Simulation summary

Task: estimate the rigid-ion Morse (force field) result for ordered ZnSn0.5Ge0.5O3 (R3).
Answer: lowest optical phonon frequency at Γ (imaginary shown as negative) 139.4 cm⁻¹

Q: What does PBEsol give for SnZnTi2 (Pmmm) (pressure: 3 GPa)?
A: The lowest optical phonon frequency at Γ (imaginary shown as negative) is 119.9 cm⁻¹.

Task: estimate the PBEsol result for α-CsCl (Pm-3m) ((111)-plane biaxial strain: +1.5%, cell clamped out of plane).
Answer: lowest optical phonon frequency at Γ (imaginary shown as negative) 81.22 cm⁻¹ and ⟨ε_∞⟩ 2.915
Measurements on unstrained CsCl (Pm-3m) find an electronic permittivity of 2.62 (square of refractive index).

Task: estimate the PBE result for GaBP2 (R3m) (-1% isotropic strain within the (0001) plane).
Answer: lowest optical phonon frequency at Γ (imaginary shown as negative) 127.3 cm⁻¹

Task: estimate the optB88-vdW result for cubic BiK3.
Answer: lowest optical phonon frequency at Γ (imaginary shown as negative) 58.94 cm⁻¹

Task: estimate the PBEsol result for Cd2SbTaAs4 (Pmm2).
Answer: lowest optical phonon frequency at Γ (imaginary shown as negative) 26.45 cm⁻¹

Q: What does GFN1-xTB (tight binding) give for Si5Ge7 (C2)?
A: The lowest optical phonon frequency at Γ (imaginary shown as negative) is 59.66 cm⁻¹.

Q: What does PBE give for CLYC (YLiCs2Cl6) (pressure: 6 GPa)?
A: The lowest optical phonon frequency at Γ (imaginary shown as negative) is 55.75 cm⁻¹ and the ⟨ε_∞⟩ is 3.269.

Task: estimate the rigid-ion Morse (force field) result for TiSiO4 (Cmmm).
Answer: lowest optical phonon frequency at Γ (imaginary shown as negative) 38.51 cm⁻¹

Q: What does revPBE+D3(BJ) give for Se (P3121)?
A: The lowest optical phonon frequency at Γ (imaginary shown as negative) is 136.2 cm⁻¹.

Task: estimate the PBEsol result for GaCuMg4O6 (P2/m).
Answer: lowest optical phonon frequency at Γ (imaginary shown as negative) 51.93 cm⁻¹

Q: What does PET-OMat-S (machine-learned potential) give for In2Cu (Fm-3m)?
A: The lowest optical phonon frequency at Γ (imaginary shown as negative) is 111.7 cm⁻¹.

Task: estimate the PET-MAD-S 1.6 (machine-learned potential) result for ordered Cd0.5Zn0.5Te (P3m1) (-0.75% strain applied along the [11-20] axis).
Answer: lowest optical phonon frequency at Γ (imaginary shown as negative) 33.46 cm⁻¹

Task: estimate the r2SCAN result for WHfC (P3m1).
Answer: lowest optical phonon frequency at Γ (imaginary shown as negative) 118.0 cm⁻¹

Task: estimate the PET-MAD-S 1.6 (machine-learned potential) result for Al6GaAs7 (R3m).
Answer: lowest optical phonon frequency at Γ (imaginary shown as negative) 38.17 cm⁻¹

Q: What does PBEsol give for cubic PbCsF3 (Pm-3m)?
A: The lowest optical phonon frequency at Γ (imaginary shown as negative) is -71.36 cm⁻¹.